{"compound": "clean (111) surface of platinum", "system": "reaction Mo(CO)6 → Mo(CO)5* + CO*, supercell area of 1.07 nm²", "method": "r2SCAN+rVV10", "remark": "its electronic state is in doubt", "Bader charge of the reacting Pt atom at the transition state [e]": 0.01, "Bader charge of the reacting Mo atom at the transition state [e]": 1.39, "Bader charge of the reacting C atom at the transition state [e]": 1.01}